First-principles data

With r2SCAN+rVV10//rev-vdW-DF2, we obtain for the H-elimination step cyclo[C(CHCH)CHCHCHCH]* → cyclo[C(CHC)CHCHCHCH]* + H* on an Ru(0001) slab (remark: the same calculation in rev-vdW-DF2 missed its lab check) an activation barrier from the adsorbed reactant of 0.35 eV. Calculations on surface decomposition of CH2C(C)CH2* to CH2C(C)CH* + H* on the Al termination of RuAl(100) with r2SCAN+rVV10//rev-vdW-DF2 (remark: the same calculation in rev-vdW-DF2 missed its lab check) yield an activation barrier from the adsorbed reactant of 1.94 eV.